Within r2SCAN with HSE06 band edges, O vacancy in SrO2 (space group C2/c) (in equilibrium with the phases into which the crystal would decompose) (remark: further charges may be stable; From another starting structure this defect rearranged the whole cell, so a lower form exists, its energies are upper limits, and its levels may be wrong) is found to have a formation energy (charge 0, Fermi level at VBM) of 0.43 eV.